IrV2RuO6 (space group R3) by DFT (LDA) -> net moment 0.30 μB/atom
CsCl-type PdMn by DFT-r2SCAN -> net moment 0.00 μB/atom
Co4GePb (space group P-6m2) by DFT (LDA) -> net moment 0.45 μB/atom
FeMnSr2O6 (space group P4/mmm) by DFT-PBE -> net moment 0.67 μB/atom
Ni4Hf4Si7 (space group I4/mmm) by DFT-PBE -> net moment 0.00 μB/atom
CrWO4 (space group Immm), [001], [010] shear strain component = +4.5% by DFT-PBE -> net moment 0.00 μB/atom
Cu3Co (space group R-3m), -4.5% (11-20) biaxial strain by LAK -> net moment 0.46 μB/atom
V2Se3Te (space group Pmn2_1), with the lattice vectors of Mo2Se3Te by DFT (LDA) -> net moment 0.27 μB/atom
Sc2Mn2Fe2O9 (space group P21/c) by PBE+U -> net moment 0.00 μB/atom
Fe4Ni (space group C2/m), +3% biaxial strain in the (100) plane by DFT-r2SCAN -> net moment 2.41 μB/atom; vs experimental value: unstrained Fe0.8Ni0.2 (alloy): saturation moment per atom = 2.22 μB
NbCrCSi (space group R3m) by LAK -> net moment 0.52 μB/atom
FeCdSr2O4 (space group I4/mmm), (100)-plane biaxial strain: -2.4%, cell clamped out of plane by DFT-PBEsol -> net moment 0.37 μB/atom
CoMnS2 (space group R-3m), +2% axial strain in the [0001] direction by DFT-PBEsol -> net moment 1.09 μB/atom
VO2 (space group I4/m), at 15 GPa by HSE03 -> net moment 0.33 μB/atom
WVS2Se2 (space group P3m1) by DFT (LDA) -> net moment 0.10 μB/atom
MgP2Cr2O10 (space group P1) by DFT-PBE -> net moment 0.27 μB/atom